DFT-r2SCAN gives AlN, layered hexagonal, buckling suppressed by constraint, cation-site dopants Li (16.7%) and P (16.7%) (stress-free, one quasi-random Al32Li8P8N48 cell) (remark: not checked against measurements) a cell parameter a of 3.280 Å and a unit-cell edge c of 4.110 Å.